compound	system	method	remark	Nd solution energy with hexagonal Nd2O3 as source and monoclinic ZrO2 as sink [eV per Nd]
unsupported 6-cation-layer ZrO2 (101) slab cleaved from the tetragonal P42/nmc phase	indexed using lattice constants 3.6 × 3.6 × 5.2 Å, uncoated, 1 V_O and 2 Zr-site Nd per lateral cell of 45 Å², dopants confined to the second cation plane from the top	one-shot HSE06 on r2SCAN+rVV10 orbitals and geometries	not checked against measurements	-0.643